Computed values

compound; symmetry; case; theory; remark; result
the reaction CHC* → CH* + C* on Ir(111) precovered with 5.8 N per nm²; -; 1.03 nm² cell; rev-vdW-DF2; this method missed its lab check on clean surfaces' barriers; reverse activation barrier from the separately adsorbed products 1.27 eV
hydroxylated (0001) surface of hexagonal La₂O₃ with 10.0 OH groups per nm²; -; Mo atom (bonded to 2 O and 2 Cl, and to 2 O of the surface) of intact adsorbed MoO2Cl2, surface coverage 0.83 nm⁻²; r2SCAN on r2SCAN+rVV10 geometries; "one of several forms of this termination; the surface is metastable, as it has a lower form; partly dissociated, with a bond stretched by over 18%; a bond of the surface opens"; Bader charge of Mo (ground state) 2.60 e
fluorinated monoclinic ZrO₂(001) with a bridging-F coverage of 7.5 nm⁻²; -; recoil ejection of ZrF from the surface, collective outward-normal kick to ZrF including bridging ligands, 4 Zr-O, 1 Zr-F and 1 F-Zr surface bonds, Zr 1.14 Å below the highest atom, 1.07 nm² cell, 0 K; r²SCAN; on a coarse k-mesh that may miss the band edges; computed band gap of the slab (before the kick) 4.43 eV
reaction Rh(CH2CHCHCH2)(Cp)* → Rh(CH2CHCCH2)(Cp)* + H* on Rh(111) precovered with 10.2 O per nm²; -; slab cell with a surface area of 1.57 nm²; optB88-vdW//rev-vdW-DF2; "the same calculation in rev-vdW-DF2 missed its lab check on clean surfaces' barriers; an adsorbate's ring lies on the surface, and has nearly left its metal"; activation barrier from the adsorbed reactant 1.16 eV
α-cristobalite SiO2(101) with 4.9 single silanols per nm²; -; band of the Si-O stretch of OH bonded to Hf and Si (one mode per cell) at the reacting site before the step O-Hf(OMe)3* + H2O → O-Hf(OH)(OMe)2* + MeOH (earlier: Hf(OMe)4 monomer binds at O-H and loses OMe as MeOH), 1.6 nm² cell; GGA-PBEsol; -; mean length of the stretching bonds 1.673 Å
sandwich of non-crystalline Al₂O₃ between TaN(001) slabs (oxygen content raised by 4.8 atoms per nm²); -; "added C atom (bonded to 1 Ta at 1.82 Å and 2 Al at 1.94 to 2.10 Å; 2.1 Å into the amorphous Al2O3 from the electrode's outer plane) at C on O's site (2.1 Å into the amorphous Al2O3 from the electrode's outer plane) in a stack"; r²SCAN; "one small model of the interface; the stack has a lower, rebuilt form"; "Bader charge of C (ground state) -1.83 e; gain of electrons on the atom with a core hole (in the bands within about 1 eV of the Fermi level) -0.02"
surface reaction cyclo[CH₂CH₂CH₂CHCH]* -> cyclo[CH₂CH₂CHCHCH]* + H* on Si-terminated ZrSi₂(021) (cell setting with c < a < b); -; -; RPBE//rev-vdW-DF2; not checked against measurements; reaction energy (each species adsorbed separately) 0.19 eV
cubic Sc2O3; Ia-3; Mg on Sc's site next to N on O's site, charge 0, C1 symmetry, local vibrational mode: the only one; r²SCAN; its lab check passed, but had no case like this; "harmonic wavenumber 760 cm-1; harmonic wavenumber (¹⁵N in place of ¹⁴N at the defect's N) 746 cm-1; harmonic wavenumber (¹⁸O in place of ¹⁶O at an O 1.56 Å from the defect's N) 750 cm-1"
α-Al₂O₃; R-3c; La_Al–C_Al pair, charge +2, C1 symmetry, local vibrational mode: the 2nd highest of 3; PBEsol at r2SCAN's lattice; its lab check passed, but had no case like this; harmonic wavenumber 1393 cm-1
the transition state of the gas-phase ligand exchange NbF5 + In(CH3)3 → Nb(CH3)F4 + In(CH3)2F; -; singlet path, step 2 of 2; ωB97X-D3(BJ); -; "In-F distance (bond that the reaction forms) 2.12 Å; In-F Mayer bond order (bond that the reaction forms) 0.36"
OH on the (110) surface of molybdenum precovered with 5.3 iodine atoms per nm²; -; slab cell with a surface area of 1.12 nm²; r2SCAN+rVV10//rev-vdW-DF2; "the same calculation in rev-vdW-DF2 missed its lab check on clean surfaces; the layer rearranges into a higher form than its reference, and a lower one may exist"; "formation energy (against H2O(g) and H2(g)) -1.11 eV; change in adsorption energy from the clean surface (positive if weaker) 0.45 eV"
β-phase Si₃N₄(10-10) with 4.5 nm⁻² NH₂ and 4.5 nm⁻² NH, with 1.5 nm⁻² NH₂ exchanged for F; -; 1.32 nm² slab cell; r2SCAN+rVV10; from a provisional projection; "mean ICOHP of the intact back bonds to N before the modification (surface Si bonded to 1 F of the added atoms) -8.15 eV; mean ICOHP of the intact back bonds to N after the modification (surface Si bonded to 1 F of the added atoms) -8.57 eV"